DFT results

rock-salt TaC (Fm-3m), no spin by r²SCAN → formation energy from the elements -0.68 eV atom⁻¹; vs measured: TaC (face-centred cubic, Fm-3m): formation enthalpy -144.8 kJ/mol